Relaxed structures from a DFT study of Se on Si's site at the intrinsic stacking fault on (111) in SiC (F-43m)

They can include metastable forms, forms that only their symmetry keeps from distorting, and reference structures, such as a clean host or a free molecule. Many lattices were held, and may come from another functional. Learned potentials proposed many of the starting structures, and made any amorphous part.

A periodic cell with the fault and a point defect at one site (132 C, 1 Se and 131 Si atoms, net moment 1 μB), relaxed in r2SCAN:
264
Lattice="9.2362 -5.3325 0 0 10.6651 0 0 0 27.6685" pbc="T T T"
Si 7.695 -2.635 0.006
Si 3.108 -0.018 0.006
Si 9.235 0.003 0
Si 7.666 2.647 0.005
Si 1.539 2.699 0.006
Si 4.613 2.663 0
Si 6.126 5.314 0.005
Si 1.566 7.981 0.006
Si 4.62 7.995 0
C 4.621 -2.668 1.883
C 7.703 -2.672 1.885
C 3.074 -0.002 1.885
C 6.159 0 1.882
C 1.536 2.662 1.885
C 4.618 2.665 1.883
C 7.7 2.674 1.884
C 0.001 5.335 1.883
C 3.08 5.333 1.882
C 6.166 5.33 1.884
C 1.538 8.006 1.885
C 0.004 0.002 2.201
Si 6.161 -3.556 2.518
Si 4.622 -0.892 2.519
Si 7.7 -0.886 2.518
Si 3.079 1.777 2.518
Si 6.156 1.778 2.518
Si 1.54 4.447 2.519
Si 4.618 4.441 2.518
Si 0.002 7.112 2.518
Si 3.083 7.11 2.518
Si 1.564 -0.901 2.575
Si 0.003 1.803 2.575
Si 7.678 4.432 2.575
C 6.163 -3.556 4.401
C 1.562 -0.899 4.446
C 4.623 -0.89 4.402
C 7.701 -0.885 4.402
C 0.003 1.801 4.446
C 3.079 1.777 4.402
C 6.158 1.778 4.402
C 1.541 4.448 4.402
C 4.619 4.443 4.402
C 7.681 4.434 4.446
C 0.003 7.114 4.401
C 3.084 7.11 4.402
Si 7.699 -4.442 5.047
Si 6.163 -1.777 5.031
Si 1.543 0.89 5.047
Si 4.62 0.887 5.031
Si 7.699 0.892 5.031
Si 3.079 3.556 5.031
Si 1.543 6.225 5.031
Si 4.623 6.22 5.031
Si 0.003 8.887 5.047
Si 3.094 -1.784 5.051
Si 6.149 3.549 5.051
Si 0.003 3.57 5.051
C 7.699 -4.441 6.927
C 3.09 -1.78 6.93
C 6.163 -1.776 6.916
C 1.544 0.891 6.927
C 4.621 0.889 6.916
C 7.7 0.892 6.916
C 0.004 3.566 6.93
C 3.081 3.556 6.916
C 6.153 3.552 6.93
C 1.544 6.225 6.916
C 4.623 6.222 6.916
C 0.003 8.888 6.927
Si 4.627 -2.667 7.548
Si 7.701 -2.662 7.549
Si 0.003 0.002 7.549
Si 3.084 0 7.548
Si 6.161 0.002 7.542
Si 1.542 2.67 7.548
Si 4.617 2.665 7.548
Si 7.698 2.667 7.548
Si 0.004 5.34 7.548
Si 3.082 5.334 7.542
Si 6.159 5.333 7.548
Si 1.545 8 7.549
C 4.625 -2.666 9.432
C 7.7 -2.663 9.432
C 0.003 0.002 9.432
C 3.083 0.001 9.432
C 6.161 0.002 9.427
C 1.543 2.669 9.432
C 4.619 2.667 9.432
C 7.699 2.668 9.432
C 0.003 5.338 9.432
C 3.082 5.335 9.427
C 6.16 5.334 9.432
C 1.544 8 9.432
Si 6.162 -3.554 10.056
Si 1.543 -0.887 10.055
Si 4.623 -0.888 10.054
Si 7.7 -0.885 10.054
Si 0.003 1.78 10.055
Si 3.081 1.779 10.056
Si 6.16 1.779 10.054
Si 1.543 4.447 10.054
Si 4.62 4.445 10.054
Si 7.7 4.445 10.055
Si 0.003 7.113 10.056
Si 3.083 7.112 10.054
C 6.16 -3.554 11.94
C 1.542 -0.887 11.94
C 4.621 -0.887 11.939
C 7.699 -0.886 11.939
C 0.002 1.78 11.94
C 3.08 1.779 11.94
C 6.159 1.779 11.939
C 1.542 4.446 11.939
C 4.62 4.445 11.939
C 7.699 4.445 11.94
C 0.002 7.113 11.94
C 3.082 7.112 11.939
Si 7.699 -4.442 12.568
Si 3.081 -1.776 12.568
Si 6.16 -1.776 12.568
Si 1.541 0.89 12.569
Si 4.62 0.89 12.568
Si 7.699 0.891 12.568
Si 0.002 3.557 12.568
Si 3.081 3.557 12.568
Si 6.159 3.556 12.568
Si 1.542 6.223 12.568
Si 4.62 6.223 12.568
Si 0.002 8.889 12.568
C 7.698 -4.443 14.458
C 3.08 -1.777 14.457
C 6.159 -1.776 14.457
C 1.54 0.89 14.458
C 4.619 0.89 14.457
C 7.698 0.89 14.457
C 0.001 3.556 14.457
C 3.08 3.556 14.457
C 6.158 3.556 14.457
C 1.54 6.222 14.457
C 4.619 6.222 14.457
C 0.001 8.889 14.458
Si 6.158 -3.554 15.085
Si 1.54 -0.888 15.085
Si 4.619 -0.888 15.085
Si 7.698 -0.888 15.085
Si 0.001 1.778 15.085
Si 3.08 1.779 15.085
Si 6.158 1.778 15.085
Si 1.54 4.445 15.085
Si 4.619 4.445 15.085
Si 7.698 4.445 15.085
Si 0.001 7.111 15.085
Si 3.08 7.111 15.085
C 6.157 -3.555 16.975
C 1.539 -0.889 16.975
C 4.618 -0.889 16.975
C 7.696 -0.889 16.975
C -0.001 1.777 16.975
C 3.079 1.778 16.975
C 6.157 1.777 16.975
C 1.539 4.444 16.975
C 4.618 4.444 16.975
C 7.697 4.444 16.975
C -0.001 7.11 16.975
C 3.078 7.11 16.975
Si 7.696 -4.444 17.598
Si 3.078 -1.777 17.597
Si 6.156 -1.777 17.598
Si 1.539 0.889 17.598
Si 4.618 0.889 17.598
Si 7.696 0.888 17.598
Si -0.001 3.554 17.597
Si 3.078 3.555 17.598
Si 6.157 3.555 17.597
Si 1.539 6.221 17.598
Si 4.617 6.221 17.598
Si -0.001 8.887 17.598
C 6.154 -1.778 19.484
C 9.234 -1.78 19.481
C 1.538 0.888 19.483
C 4.617 0.888 19.484
C 7.695 0.886 19.483
C 3.078 3.554 19.484
C 6.156 3.554 19.481
C 9.234 3.553 19.483
C 1.537 6.219 19.484
C 4.615 6.221 19.483
C 7.694 6.22 19.483
C 3.076 8.887 19.481
Si 7.694 -2.667 20.106
Si 3.078 -0.001 20.106
Si 6.155 -0.001 20.11
Si 9.234 -0.004 20.107
Si 1.538 2.666 20.106
Si 4.618 2.666 20.107
Si 7.694 2.663 20.106
Si 3.077 5.331 20.11
Si 6.154 5.332 20.106
Si 9.234 5.331 20.104
Si 1.537 7.996 20.106
Si 4.614 7.999 20.107
C 7.692 -2.667 21.992
C 3.078 0 21.993
C 6.155 -0.002 21.998
C 9.233 -0.008 21.992
C 1.539 2.665 21.992
C 4.62 2.667 21.992
C 7.694 2.661 21.992
C 3.076 5.331 21.998
C 6.152 5.332 21.992
C 9.233 5.331 21.991
C 1.536 7.994 21.992
C 4.61 8 21.992
Si 9.234 -3.553 22.606
Si 4.615 -0.89 22.622
Si 7.694 -0.892 22.621
Si 3.083 1.78 22.609
Si 6.156 1.775 22.621
Si 9.234 1.768 22.608
Si 1.537 4.441 22.622
Si 4.616 4.443 22.621
Si 7.691 4.44 22.606
Si 3.075 7.108 22.621
Si 6.148 7.112 22.608
Si 1.54 9.772 22.606
C 9.234 -3.553 24.497
C 4.615 -0.89 24.513
C 7.694 -0.892 24.512
C 3.087 1.782 24.496
C 6.156 1.775 24.512
C 9.234 1.763 24.494
C 1.537 4.441 24.513
C 4.616 4.443 24.512
C 7.69 4.439 24.495
C 3.075 7.108 24.512
C 6.144 7.114 24.494
C 1.54 9.772 24.497
Si 6.155 -1.778 25.135
Si 9.234 -1.776 25.134
Si 1.548 0.893 25.072
Si 4.618 0.886 25.136
Si 7.694 0.885 25.135
Si 9.233 3.541 25.07
Si 3.077 3.556 25.136
Si 6.152 3.551 25.134
Si 1.538 6.218 25.135
Si 4.614 6.219 25.136
Si 7.684 6.224 25.07
Si 3.08 8.884 25.134
C 6.154 -1.782 27.028
C 9.235 -1.779 27.029
C 1.605 0.926 26.955
C 4.617 0.889 27.029
C 7.697 0.886 27.028
C 9.232 3.478 26.952
C 3.079 3.553 27.029
C 6.154 3.553 27.028
C 1.535 6.22 27.028
C 4.616 6.222 27.029
C 7.628 6.255 26.952
C 3.077 8.886 27.029
Se 0 0 27.574
Si 6.157 -0.002 27.665
Si 3.078 5.332 27.665

A periodic cell with the fault and a point defect at one site (132 C, 1 Se and 131 Si atoms), relaxed in r2SCAN:
264
Lattice="9.2362 -5.3325 0 0 10.6651 0 0 0 27.6685" pbc="T T T"
Si 7.696 -2.621 0.009
Si 3.124 -0.023 0.012
Si 7.653 2.64 0.008
Si 1.542 2.716 0.011
Si 4.611 2.662 -0.003
Si -0.001 5.34 -0.002
Si 6.113 5.307 0.008
Si 1.578 7.975 0.01
Si 4.624 7.994 -0.002
C 4.623 -2.666 1.879
C 7.699 -2.663 1.881
C 0.008 0.004 1.928
C 3.087 0.002 1.882
C 6.162 0.001 1.878
C 1.546 2.672 1.882
C 4.62 2.667 1.879
C 7.699 2.666 1.88
C 0.004 5.336 1.879
C 3.082 5.335 1.878
C 6.158 5.334 1.88
C 1.543 7.999 1.881
Si 6.158 -3.552 2.514
Si 1.587 -0.909 2.528
Si 4.632 -0.891 2.515
Si 7.701 -0.878 2.514
Si 0.006 1.828 2.528
Si 3.087 1.782 2.515
Si 6.154 1.775 2.514
Si 4.614 4.442 2.514
Si 7.661 4.423 2.525
Si 1.545 4.456 2.515
Si 0.004 7.109 2.514
Si 3.09 7.108 2.514
C 6.165 -3.551 4.393
C 1.545 -0.883 4.395
C 4.626 -0.885 4.395
C 7.704 -0.884 4.394
C 0.008 1.779 4.395
C 3.086 1.782 4.394
C 6.164 1.781 4.394
C 1.547 4.449 4.395
C 4.625 4.448 4.394
C 7.708 4.45 4.393
C 0.007 7.114 4.393
C 3.086 7.114 4.394
Si 7.701 -4.437 5.025
Si 3.091 -1.776 5.026
Si 6.165 -1.773 5.024
Si 1.551 0.895 5.025
Si 4.626 0.892 5.024
Si 7.704 0.893 5.024
Si 0.008 3.565 5.026
Si 3.086 3.56 5.024
Si 6.161 3.557 5.024
Si 1.547 6.226 5.025
Si 4.625 6.225 5.024
Si 0.008 8.888 5.025
C 7.705 -4.439 6.906
C 3.086 -1.772 6.907
C 6.166 -1.773 6.907
C 1.547 0.893 6.906
C 4.626 0.894 6.907
C 7.705 0.893 6.907
C 0.008 3.559 6.907
C 3.087 3.56 6.907
C 6.167 3.561 6.906
C 1.547 6.226 6.907
C 4.626 6.226 6.907
C 0.008 8.893 6.906
Si 4.626 -2.662 7.534
Si 7.705 -2.661 7.535
Si 0.008 0.005 7.534
Si 3.087 0.005 7.535
Si 6.166 0.004 7.534
Si 1.548 2.671 7.534
Si 4.626 2.671 7.534
Si 7.705 2.67 7.534
Si 0.008 5.338 7.534
Si 3.087 5.337 7.534
Si 6.165 5.338 7.534
Si 1.547 8.003 7.535
C 4.626 -2.661 9.419
C 7.705 -2.662 9.42
C 0.008 0.005 9.419
C 3.087 0.005 9.42
C 6.166 0.005 9.42
C 1.547 2.671 9.419
C 4.626 2.671 9.419
C 7.705 2.671 9.419
C 0.008 5.337 9.42
C 3.087 5.338 9.42
C 6.166 5.337 9.419
C 1.547 8.004 9.42
Si 6.165 -3.55 10.045
Si 1.547 -0.884 10.045
Si 4.626 -0.884 10.045
Si 7.705 -0.884 10.045
Si 0.008 1.782 10.045
Si 3.087 1.782 10.045
Si 6.165 1.782 10.045
Si 1.547 4.448 10.045
Si 4.626 4.449 10.045
Si 7.705 4.448 10.045
Si 0.008 7.115 10.045
Si 3.086 7.115 10.045
C 6.164 -3.551 11.931
C 1.546 -0.885 11.931
C 4.625 -0.885 11.931
C 7.704 -0.885 11.931
C 0.007 1.781 11.931
C 3.085 1.781 11.931
C 6.164 1.781 11.931
C 1.546 4.448 11.931
C 4.625 4.448 11.931
C 7.703 4.448 11.931
C 0.006 7.114 11.932
C 3.085 7.114 11.931
Si 7.703 -4.44 12.562
Si 3.085 -1.774 12.562
Si 6.164 -1.774 12.562
Si 1.545 0.892 12.562
Si 4.624 0.892 12.562
Si 7.703 0.892 12.562
Si 0.006 3.559 12.562
Si 3.085 3.559 12.562
Si 6.163 3.559 12.562
Si 1.545 6.225 12.562
Si 4.624 6.225 12.562
Si 0.006 8.891 12.562
C 7.701 -4.442 14.453
C 3.083 -1.775 14.454
C 6.162 -1.775 14.453
C 1.543 0.891 14.453
C 4.622 0.891 14.453
C 7.701 0.891 14.454
C 0.004 3.557 14.454
C 3.083 3.557 14.453
C 6.161 3.557 14.454
C 1.543 6.224 14.453
C 4.622 6.224 14.454
C 0.004 8.89 14.453
Si 6.161 -3.553 15.083
Si 1.543 -0.887 15.083
Si 4.622 -0.887 15.083
Si 7.7 -0.887 15.083
Si 0.003 1.779 15.083
Si 3.082 1.779 15.083
Si 6.161 1.779 15.083
Si 1.543 4.446 15.083
Si 4.621 4.446 15.083
Si 7.7 4.446 15.083
Si 0.004 7.112 15.083
Si 3.082 7.112 15.083
C 6.158 -3.555 16.975
C 1.54 -0.888 16.975
C 4.619 -0.888 16.975
C 7.698 -0.889 16.975
C 0.001 1.778 16.975
C 3.08 1.778 16.975
C 6.158 1.778 16.975
C 1.54 4.444 16.975
C 4.619 4.444 16.975
C 7.697 4.444 16.975
C 0.001 7.11 16.975
C 3.08 7.11 16.975
Si 7.697 -4.444 17.599
Si 3.079 -1.777 17.6
Si 6.158 -1.777 17.6
Si 1.54 0.889 17.599
Si 4.619 0.889 17.6
Si 7.697 0.889 17.599
Si 0.001 3.555 17.6
Si 3.079 3.555 17.6
Si 6.158 3.555 17.6
Si 1.54 6.221 17.6
Si 4.619 6.221 17.599
Si 0 8.888 17.599
C 6.155 -1.779 19.487
C 9.234 -1.779 19.487
C 1.537 0.887 19.487
C 4.616 0.887 19.487
C 7.695 0.887 19.486
C 3.077 3.554 19.487
C 6.155 3.553 19.487
C 9.234 3.553 19.486
C 1.537 6.219 19.487
C 4.616 6.22 19.486
C 7.694 6.22 19.486
C 3.077 8.886 19.487
Si 7.694 -2.668 20.111
Si 3.077 -0.002 20.112
Si 6.155 -0.002 20.113
Si 9.234 -0.002 20.112
Si 1.537 2.665 20.112
Si 4.616 2.664 20.113
Si 7.694 2.664 20.111
Si 3.077 5.331 20.113
Si 6.154 5.331 20.111
Si 9.234 5.331 20.11
Si 1.537 7.997 20.111
Si 4.616 7.997 20.112
C 7.693 -2.668 22.001
C 3.076 -0.002 22.002
C 6.154 -0.003 22.002
C 9.233 -0.003 22.002
C 1.537 2.664 22.003
C 4.615 2.664 22.003
C 7.693 2.662 22.001
C 3.075 5.33 22.002
C 6.152 5.33 22.001
C 9.232 5.33 22
C 1.536 7.996 22.001
C 4.614 7.996 22.002
Si 9.233 -3.556 22.617
Si 4.616 -0.892 22.626
Si 7.693 -0.89 22.626
Si 3.076 1.776 22.624
Si 6.153 1.774 22.626
Si 9.233 1.774 22.621
Si 1.536 4.443 22.626
Si 4.613 4.441 22.626
Si 7.691 4.44 22.615
Si 3.076 7.107 22.626
Si 6.153 7.108 22.621
Si 1.537 9.773 22.617
C 9.233 -3.556 24.515
C 4.615 -0.892 24.516
C 7.694 -0.891 24.516
C 3.078 1.777 24.52
C 6.154 1.774 24.516
C 9.233 1.772 24.516
C 1.536 4.442 24.516
C 4.614 4.441 24.516
C 7.69 4.439 24.512
C 3.076 7.108 24.516
C 6.151 7.109 24.516
C 1.537 9.773 24.515
Si 6.156 -1.777 25.14
Si 9.234 -1.773 25.14
Si 1.54 0.889 25.096
Si 4.619 0.884 25.141
Si 7.691 0.885 25.14
Si 6.147 3.549 25.139
Si 9.231 3.549 25.092
Si 3.075 3.558 25.141
Si 1.54 6.219 25.14
Si 4.612 6.217 25.14
Si 7.69 6.219 25.092
Si 3.082 8.882 25.14
C 6.156 -1.782 27.028
C 9.235 -1.775 27.031
C 1.591 0.918 27.02
C 4.62 0.887 27.029
C 7.696 0.886 27.029
C 9.228 3.501 27.012
C 3.079 3.556 27.029
C 6.15 3.55 27.029
C 1.535 6.222 27.028
C 4.616 6.222 27.028
C 7.646 6.24 27.012
C 3.08 8.885 27.031
Se 0 0 27.658
Si 6.159 -0.002 27.665
Si 3.078 5.334 27.665

A periodic cell with the fault and a point defect at one site (132 C, 1 Se and 131 Si atoms), relaxed in r2SCAN:
264
Lattice="9.2362 -5.3325 0 0 10.6651 0 0 0 27.6685" pbc="T T T"
Si 3.113 -0.016 0
Si 1.57 7.977 0
Se 0.38 -0.22 0.146
C 4.616 -2.665 1.877
C 7.691 -2.659 1.877
C 3.087 0.009 1.886
C 6.158 0.002 1.879
C 9.234 0.001 1.878
C 1.534 2.666 1.876
C 4.616 2.668 1.878
C 7.695 2.671 1.876
C 3.077 5.331 1.879
C 6.148 5.334 1.877
C 1.536 7.987 1.886
C 9.208 -5.316 2.041
Si 6.157 -3.554 2.505
Si 9.218 -3.509 2.534
Si 1.569 -0.906 2.521
Si 4.623 -0.887 2.512
Si 7.694 -0.884 2.504
Si 3.082 1.78 2.511
Si 6.151 1.776 2.508
Si 4.613 4.444 2.504
Si 7.649 4.437 2.534
Si 1.538 4.451 2.508
Si 0 7.106 2.511
Si 3.08 7.105 2.512
C 6.159 -3.556 4.394
C 1.55 -0.895 4.409
C 4.62 -0.891 4.397
C 7.698 -0.888 4.394
C 0.003 1.784 4.409
C 3.078 1.779 4.395
C 6.156 1.777 4.394
C 9.235 1.778 4.395
C 1.54 4.446 4.394
C 4.618 4.443 4.394
C 7.693 4.438 4.409
C 3.082 7.109 4.397
Si 7.696 -4.443 5.025
Si 3.086 -1.781 5.032
Si 6.159 -1.779 5.023
Si 1.544 0.888 5.027
Si 4.617 0.887 5.022
Si 7.696 0.889 5.023
Si 0.002 3.562 5.03
Si 3.078 3.556 5.023
Si 6.153 3.55 5.03
Si 1.54 6.223 5.022
Si 4.62 6.22 5.023
Si 0.003 8.885 5.027
C 7.697 -4.444 6.91
C 3.083 -1.78 6.915
C 6.159 -1.778 6.909
C 1.541 0.889 6.911
C 4.618 0.888 6.908
C 7.697 0.889 6.909
C 0 3.558 6.913
C 3.079 3.555 6.909
C 6.156 3.554 6.913
C 1.54 6.222 6.908
C 4.62 6.22 6.909
C 0.001 8.887 6.911
Si 4.621 -2.668 7.538
Si 7.698 -2.666 7.537
Si 0.001 0 7.537
Si 3.08 -0.001 7.537
Si 6.158 0 7.535
Si 1.54 2.666 7.537
Si 4.617 2.665 7.537
Si 7.697 2.666 7.537
Si 0 5.334 7.537
Si 3.08 5.333 7.535
Si 6.158 5.332 7.537
Si 1.541 7.999 7.537
C 4.62 -2.667 9.423
C 7.698 -2.666 9.422
C 0.001 0 9.422
C 3.08 0 9.422
C 6.158 0 9.421
C 1.54 2.667 9.422
C 4.618 2.666 9.422
C 7.697 2.666 9.422
C 0.001 5.334 9.422
C 3.079 5.333 9.421
C 6.158 5.333 9.422
C 1.54 7.999 9.422
Si 6.159 -3.555 10.049
Si 1.54 -0.889 10.048
Si 4.619 -0.889 10.048
Si 7.697 -0.888 10.047
Si 0.001 1.778 10.048
Si 3.079 1.777 10.048
Si 6.158 1.777 10.047
Si 1.54 4.444 10.047
Si 4.618 4.444 10.047
Si 7.697 4.444 10.048
Si 0 7.11 10.048
Si 3.08 7.11 10.048
C 6.158 -3.555 11.933
C 1.54 -0.888 11.932
C 4.619 -0.888 11.932
C 7.697 -0.888 11.932
C 0 1.778 11.932
C 3.079 1.778 11.933
C 6.158 1.778 11.932
C 1.54 4.444 11.932
C 4.618 4.444 11.932
C 7.697 4.444 11.932
C 0 7.111 11.933
C 3.079 7.11 11.932
Si 7.697 -4.444 12.564
Si 3.079 -1.777 12.564
Si 6.158 -1.777 12.564
Si 1.54 0.889 12.564
Si 4.618 0.889 12.564
Si 7.697 0.889 12.564
Si 0 3.555 12.564
Si 3.079 3.555 12.564
Si 6.158 3.555 12.564
Si 1.54 6.222 12.564
Si 4.618 6.222 12.564
Si 0 8.888 12.564
C 7.697 -4.443 14.453
C 3.079 -1.777 14.453
C 6.158 -1.777 14.453
C 1.54 0.889 14.453
C 4.618 0.889 14.453
C 7.697 0.889 14.453
C 0 3.556 14.453
C 3.079 3.556 14.453
C 6.158 3.556 14.453
C 1.539 6.222 14.453
C 4.618 6.222 14.453
C 0 8.888 14.453
Si 6.157 -3.554 15.083
Si 1.539 -0.888 15.083
Si 4.618 -0.888 15.083
Si 7.697 -0.888 15.083
Si 0 1.778 15.083
Si 3.079 1.778 15.083
Si 6.158 1.778 15.083
Si 1.539 4.444 15.083
Si 4.618 4.444 15.083
Si 7.697 4.444 15.083
Si 0 7.111 15.083
Si 3.079 7.111 15.083
C 6.157 -3.554 16.973
C 1.539 -0.888 16.973
C 4.618 -0.888 16.973
C 7.697 -0.888 16.973
C 0 1.778 16.973
C 3.079 1.778 16.973
C 6.157 1.778 16.973
C 1.539 4.444 16.973
C 4.618 4.445 16.973
C 7.697 4.445 16.973
C 0 7.111 16.973
C 3.078 7.111 16.973
Si 7.696 -4.443 17.598
Si 3.078 -1.776 17.598
Si 6.157 -1.776 17.599
Si 1.539 0.89 17.599
Si 4.618 0.89 17.599
Si 7.697 0.889 17.599
Si 0 3.555 17.599
Si 3.079 3.556 17.599
Si 6.158 3.556 17.598
Si 1.539 6.222 17.599
Si 4.617 6.222 17.599
Si 0 8.888 17.599
C 7.696 -4.443 19.483
C 3.078 -1.776 19.482
C 6.156 -1.776 19.483
C 1.539 0.89 19.483
C 4.618 0.89 19.484
C 7.697 0.889 19.484
C -0.001 3.555 19.483
C 3.079 3.556 19.484
C 6.158 3.556 19.483
C 1.539 6.222 19.484
C 4.617 6.223 19.483
C 0 8.888 19.483
Si 4.617 -2.665 20.11
Si 7.695 -2.665 20.11
Si -0.001 0.001 20.109
Si 3.078 0.001 20.11
Si 6.157 0.001 20.112
Si 1.539 2.667 20.111
Si 4.619 2.668 20.11
Si 7.697 2.667 20.11
Si -0.001 5.332 20.11
Si 3.079 5.333 20.112
Si 6.156 5.334 20.11
Si 1.539 8 20.11
C 9.235 -5.331 21.995
C 4.615 -2.664 21.995
C 7.694 -2.664 21.994
C 3.079 0.001 21.996
C 6.157 0.001 21.998
C 1.539 2.666 21.997
C 4.621 2.669 21.995
C 7.698 2.667 21.997
C -0.001 5.329 21.995
C 3.078 5.333 21.998
C 6.155 5.335 21.994
C 1.539 7.999 21.996
Si 6.154 -3.553 22.623
Si 9.231 -3.553 22.62
Si 1.538 -0.888 22.617
Si 4.618 -0.887 22.624
Si 7.696 -0.889 22.625
Si 3.084 1.78 22.616
Si 6.159 1.778 22.625
Si 1.54 4.443 22.625
Si 4.618 4.446 22.625
Si 7.693 4.448 22.62
Si 0.001 7.105 22.617
Si 3.078 7.11 22.624
C 6.154 -3.553 24.504
C 9.23 -3.553 24.505
C 1.536 -0.887 24.513
C 4.619 -0.887 24.51
C 7.696 -0.891 24.513
C 3.091 1.781 24.502
C 6.161 1.779 24.512
C 1.54 4.441 24.512
C 4.62 4.445 24.512
C 7.692 4.448 24.506
C 0.004 7.098 24.502
C 3.078 7.109 24.511
Si 3.085 -1.781 25.137
Si 6.156 -1.781 25.142
Si 1.54 0.908 25.088
Si 4.625 0.887 25.14
Si 7.697 0.886 25.139
Si 9.22 3.545 25.088
Si 0 3.554 25.141
Si 3.081 3.557 25.139
Si 6.159 3.556 25.141
Si 1.544 6.217 25.14
Si 4.62 6.225 25.142
Si 7.694 -4.442 25.151
C 7.646 -4.414 27.007
C 3.087 -1.782 27.018
C 6.157 -1.773 27.031
C 9.231 -1.774 27.029
C 4.637 0.89 27.03
C 7.698 0.877 27.029
C 1.653 0.983 26.96
C 9.211 3.41 26.96
C 3.09 3.56 27.029
C 6.152 3.558 27.029
C 1.548 6.205 27.03
C 4.614 6.219 27.031
Si 4.626 -2.671 27.652
Si 7.696 -2.677 27.653
Si 6.163 -0.007 27.659
Si 7.651 2.64 27.657
Si 1.539 2.719 27.657
Si 4.619 2.666 27.66
Si 0 5.332 27.66
Si 3.088 5.332 27.659
Si 6.167 5.339 27.653
